DFT results

AM05 predicts that ordered LaAl$_{0.25}$Ga$_{0.75}$O$_3$ (P$\bar{1}$, triclinic) (remark: doubtful: it includes the strain energy of another functional's geometry) has an E$_{mix}$ (ref. LaGaO$_3$ and LaAlO$_3$, both Pnma) of 5.259 meV/atom.
HISS predicts that ordered LaAl$_{0.5}$Ga$_{0.5}$O$_3$ (P2$_1$/c, monoclinic) has an E$_{mix}$ (ref. LaGaO$_3$ and LaAlO$_3$, both Pnma) of 4.521 meV/atom.